Simulation summary

HSE predicts that Si DB with Si_2O backbonding near the interface of HfO2/SiO2/Si(001) (0.5 Å into the Si from interface 4, the lower (001) face of Si against SiO2, total charge 0, reaction: Si-H + H2O → Si-OH + H2) (remark: one path at one site in one model; the products have a lower arrangement; not checked against measurements) has an Ea,rev of 1.40 eV.
ωB97M-V with measured sublimation enthalpies predicts that the reaction Rh(EtCp)(chd)(g) + 39/2 O3(g) → Rh(s) + C6H6(g) + 7 CO2(g) + 39/2 O2(g) + 11/2 H2O(g) (chd: 1,3-cyclohexadiene) (remark: this method missed its lab check) has an enthalpy change of the reaction at 298 K of -79.78 eV.